Computed values

Within r²SCAN, Ti2W (P-3m1) (spin-unpolarized) is found to have a ΔH_f of 0.02 eV atom⁻¹.
Ac2NPo (P4/nmm) was studied in r²SCAN, where its ΔH_f equals -1.43 eV atom⁻¹.
SrZnSi (P-6m2) was studied in revTPSS, where its ΔH_f equals -0.41 eV atom⁻¹.
Within r2SCAN+rVV10, Mg4SbTe2Br (I-42m) is found to have a ΔH_f of -0.89 eV atom⁻¹.
NdAuTe (P4/nmm) was studied in r2SCAN+rVV10, where its ΔH_f equals -1.23 eV atom⁻¹.
Pt2Sn12Ta5Se22 (P1) (spin-unpolarized) was studied in r2SCAN+rVV10, where its ΔH_f equals -0.58 eV atom⁻¹.
Within r²SCAN, La2Rh (Pnma) is found to have a ΔH_f of -0.61 eV atom⁻¹.
Within r²SCAN, W4IrC3 (P-6m2) is found to have a ΔH_f of -0.17 eV atom⁻¹.
Within r²SCAN, TiW2Sn (P4/nmm) is found to have a ΔH_f of -0.01 eV atom⁻¹.
Within r²SCAN, Ti2HgO (P-3m1) is found to have a ΔH_f of -1.38 eV atom⁻¹.
TiV5C6 (C2/m) was studied in r²SCAN, where its ΔH_f equals -0.61 eV atom⁻¹.
Within HSE06, Ta2O5 (Pm-3m) is found to have a ΔH_f of -2.73 eV atom⁻¹. As measured, Ta2O5 (phase not stated) has a formation enthalpy of -489 kcal/mol (298 K).
Within r²SCAN, Ca2Zr3O8 (P-1) is found to have a ΔH_f of -3.55 eV atom⁻¹.
Within r²SCAN, Zr2Ti2N3 (Cmmm) is found to have a ΔH_f of -1.75 eV atom⁻¹.
Within r²SCAN, Al7O9 (P-3) is found to have a ΔH_f of -2.98 eV atom⁻¹.
Within r²SCAN, ScFeCo (Imma) is found to have a ΔH_f of -0.27 eV atom⁻¹.
Within r²SCAN, Zr2TiSi2 (P4/mbm) is found to have a ΔH_f of -0.90 eV atom⁻¹.
Ca5MgCd4O10 (C2/m) was studied in r2SCAN+rVV10, where its ΔH_f equals -2.45 eV atom⁻¹.
Within r²SCAN, Ti5AlSb3 (Pnma) is found to have a ΔH_f of -0.53 eV atom⁻¹.
Within r²SCAN, BaCa3Cu4N4 (P-42m) is found to have a ΔH_f of -0.56 eV atom⁻¹.
Zr2CuBi3 (P-4m2) was studied in r²SCAN, where its ΔH_f equals -0.24 eV atom⁻¹.
Ti4Nb2ZnSb (Pmmm) was studied in r2SCAN+rVV10, where its ΔH_f equals -0.23 eV atom⁻¹.
platinum monobismuthide (PtBi) (Pmma) was studied in optB86b-vdW, where its ΔH_f equals -0.16 eV atom⁻¹.
B-type yttrium oxide was studied in r2SCAN+rVV10, where its ΔH_f equals -3.90 eV atom⁻¹. In the lab, Y2O3 (Ia-3) shows a formation enthalpy of -1906 kJ/mol, or -3.951 eV/atom (298 K).
MgAl2Te3Se (Aem2) was studied in r2SCAN+rVV10, where its ΔH_f equals -0.76 eV atom⁻¹.
FePtSi (Pnma) was studied in r²SCAN, where its ΔH_f equals -0.42 eV atom⁻¹.
Within r2SCAN+rVV10, CaNb2Se4 (Pbcm) is found to have a ΔH_f of -1.39 eV atom⁻¹.
zinc chloride (ZnCl2) (P42/nmc) was studied in r2SCAN+rVV10, where its ΔH_f equals -1.42 eV atom⁻¹. In the lab, ZnCl2 (phase not stated) shows a formation enthalpy of -415.05 kJ/mol (298.15 K).
Within r²SCAN, BaLaZr3Os2SnS (P4/nmm) is found to have a ΔH_f of -1.03 eV atom⁻¹.
Within r²SCAN, Mn5Pd2 (Immm) is found to have a ΔH_f of -0.31 eV atom⁻¹.
Th3Au3Pb4 (I-43d) was studied in r²SCAN, where its ΔH_f equals -0.60 eV atom⁻¹.
Within r²SCAN, Mg15ZnS16 (Cmm2) is found to have a ΔH_f of -1.60 eV atom⁻¹.